Computed values

| Crystal | Method | Remark | Calculated insulator gap [eV] |
|---|---|---|---|
| amorphous Si₀.₈Nb₀.₂O₂.₁/Si interface | dielectric-dependent PBE0 | a learned potential made the glass; this method failed its lab check | 7.525 |
| amorphous Al₀.₆Si₀.₄N₁.₁₃/GaN interface | dielectric-dependent PBE0 | a learned potential made the glass | 4.251 |